First-principles data

- Ru→Ir substitution (Ru in place of Ir) at the Σ3 (112)[1-10] symmetric tilt GB in CsCl-structure IrAl, area per solute atom of 0.88 nm²: RPBE (remark: not checked against measurements) E_seg,min (from a substitutional site in bulk IrAl, negative if bound) 0.17 eV